| Crystal | Symmetry | System | Method | Remark | Result |
|---|---|---|---|---|---|
| Ge6Si3C | I-4m2 | - | GFN1-xTB (tight binding) | - | density of electronic states g(E) within roughly 0.4 eV on either side of the Fermi level 0.089 states/eV per atom |
| Nb | Im-3m | Zn substituting for Nb, 1 in 32 | LDA | - | density of electronic states g(E) within roughly 0.4 eV on either side of the Fermi level 1.346 states/eV per atom |
| BaSrSnGe | C2 | - | AM05 | - | density of electronic states g(E) within roughly 0.4 eV on either side of the Fermi level 0.403 states/eV per atom |
| VCr2Mn3 | P4/mmm | neutral Mn-on-V antisite, 24-atom cell | r2SCAN | doubtful: the cells may be in different spin or electronic states, so their differences needn't come from the stated change | density of electronic states g(E) within roughly 0.4 eV on either side of the Fermi level 0.795 states/eV per atom; total spin moment per cell 8.634 μ_B |
| Sr4Pd5Zn3 | P-6m2 | neutral interstitial Ar atom (Ar(i)), 36-atom cell | HSE06 | - | density of electronic states g(E) within roughly 0.4 eV on either side of the Fermi level 0.310 states/eV per atom |
| ZrTiV3Ir | R3m | - | r2SCAN+SOC | - | density of electronic states g(E) within roughly 0.4 eV on either side of the Fermi level 0.726 states/eV per atom; enthalpy of mixing ΔH_mix from the R-3m end members Zr2V3Ir and Ti2V3Ir 8.356 meV per atom |
| Sn7Ge6Si3 | P3m1 | neutral Sn on the Ge site (Sn(Ge)) (site 5 of 6), 48-atom cell | r2SCAN | - | density of electronic states g(E) within roughly 0.4 eV on either side of the Fermi level 0.129 states/eV per atom |
| AlB2 | P6/mmm | Au substituting for Al, 1 in 24 | r2SCAN | - | density of electronic states g(E) within roughly 0.4 eV on either side of the Fermi level 0.130 states/eV per atom |
| CaCr2B6 | Immm | neutral Ca on the Cr site (Ca(Cr)), 27-atom cell | PBEsol | - | density of electronic states g(E) within roughly 0.4 eV on either side of the Fermi level 0.362 states/eV per atom |
| In | I4/mmm | V substituting for In, 1 in 32 | PBEsol | - | density of electronic states g(E) within roughly 0.4 eV on either side of the Fermi level 0.483 states/eV per atom; spin polarization ratio near the Fermi energy 7.54 %; total spin moment per cell 2.767 μ_B; maximum local spin moment 2.794 μ_B |
| CdPd3O4 | Pm-3n | neutral Cd interstitial, 32-atom cell | HSE06 | - | density of electronic states g(E) within roughly 0.4 eV on either side of the Fermi level 0.033 states/eV per atom |
| Au5AgGa2 | I4/mcm | neutral Au vacancy (6-fold site), 32-atom cell | WC | - | density of electronic states g(E) within roughly 0.4 eV on either side of the Fermi level 0.278 states/eV per atom |
| Mg2Zn3Al | R-3m | Li on the Zn site (Li(Zn)), 1 in 12 | optPBE-vdW | - | density of electronic states g(E) within roughly 0.4 eV on either side of the Fermi level 0.334 states/eV per atom |
| LaRh2Pt3 | Cmmm | - | PBEsol | - | density of electronic states g(E) within roughly 0.4 eV on either side of the Fermi level 0.786 states/eV per atom; Hill shear modulus 88.25 GPa; Hill-averaged Young's modulus 231.0 GPa; Poisson's ratio ν_H in the Hill approximation 0.308; longitudinal sound speed in the polycrystalline material 4.684 km/s; transverse acoustic velocity v_T in polycrystalline form 2.465 km/s |
| In3GaS4Te2 | Cm | neutral S interstitial, 30-atom cell | r2SCAN | - | density of electronic states g(E) within roughly 0.4 eV on either side of the Fermi level 0.017 states/eV per atom |
| Ti4Ru2NiAl9 | P4mm | - | r2SCAN | - | density of electronic states g(E) within roughly 0.4 eV on either side of the Fermi level 0.635 states/eV per atom |
| Ti3Ni4 | R-3 | Hf on the Ni site (Hf(Ni)) (14-fold site), 1 in 16 | PBEsol | - | density of electronic states g(E) within roughly 0.4 eV on either side of the Fermi level 1.099 states/eV per atom |
| Sc4BiAsSe2 | P2/m | S substituting for Se (site 2 of 2), 1 in 8 | r2SCAN+SOC | - | density of electronic states g(E) within roughly 0.4 eV on either side of the Fermi level 0.438 states/eV per atom |
| NbWS4 | R3m | neutral vacant S site (Va(S)) (site 7 of 8), 36-atom cell | HSEsol+SOC | - | density of electronic states g(E) within roughly 0.4 eV on either side of the Fermi level 0.320 states/eV per atom |
| Be7FeCu8 | I4/mmm | close pair | HISS | - | density of electronic states g(E) within roughly 0.4 eV on either side of the Fermi level 0.212 states/eV per atom; spin polarization ratio near the Fermi energy -8.16 %; total spin moment per cell 6.106 μ_B; maximum local spin moment 3.156 μ_B |
| SrAuSi | P-6m2 | Cd on the Au site (Cd(Au)), 1 in 8 | r2SCAN | - | density of electronic states g(E) within roughly 0.4 eV on either side of the Fermi level 0.466 states/eV per atom |
| TiMoReS6 | - | neutral S vacancy (next to 2 Mo and 1 Ti) in a sheet, 27-atom cell | optB88-vdW | - | density of electronic states g(E) within roughly 0.4 eV on either side of the Fermi level 0.250 states/eV per atom |
| Ge3Pb5 | Fmm2 | - | OFR2 | - | density of electronic states g(E) within roughly 0.4 eV on either side of the Fermi level 0.274 states/eV per atom |
| V4InC2Sb | P-6m2 | Hg on the In site (Hg(In)), 1 in 4 | HISS | - | density of electronic states g(E) within roughly 0.4 eV on either side of the Fermi level 0.443 states/eV per atom |
| MgScSe2 | P-3m1 | N on the Se site (N(Se)) (next to 3 Mg and 3 Sc), 1 in 18 | HSE06 | - | density of electronic states g(E) within roughly 0.4 eV on either side of the Fermi level 0.229 states/eV per atom |
| Ca3ZnAl3Ge2 | P31m | - | LDA | - | density of electronic states g(E) within roughly 0.4 eV on either side of the Fermi level 0.324 states/eV per atom |
| La4PtSeS2 | P2/m | - | optB88-vdW | - | density of electronic states g(E) within roughly 0.4 eV on either side of the Fermi level 0.609 states/eV per atom |
| rock-salt zirconium(III) nitride | - | Ru on the Zr site (Ru(Zr)), 12.5% Ru | mBEEF | - | density of electronic states g(E) within roughly 0.4 eV on either side of the Fermi level 0.335 states/eV per atom |
| Y2Cu4GaAl3 | P-4m2 | Ge on the Ga site (Ge(Ga)), 1 in 4 | HSE06 | - | density of electronic states g(E) within roughly 0.4 eV on either side of the Fermi level 0.387 states/eV per atom |
| La2BiTe | R-3m | P substituting for Te, 1 in 7 | BLYP | - | density of electronic states g(E) within roughly 0.4 eV on either side of the Fermi level 0.493 states/eV per atom |
| V4MnAl | P4/mmm | - | HSE03 | - | density of electronic states g(E) within roughly 0.4 eV on either side of the Fermi level 0.856 states/eV per atom |
| A15 Nb3Au | - | - | PBEsol | - | density of electronic states g(E) within roughly 0.4 eV on either side of the Fermi level 1.154 states/eV per atom |